At the HSE06 level, ordered AlAs0.2Sb0.8 (Imm2) shows a calculated band-gap energy of 1.59 eV.

At the PBEsol+D3 level, α-quartz GeO2 (+4.5% shear deformation between [1-100] and [11-20]) shows a calculated band-gap energy of 3.48 eV. In the lab, unstrained GeO2 (hexagonal, quartz type, P3121) shows a band gap of 6.6 eV.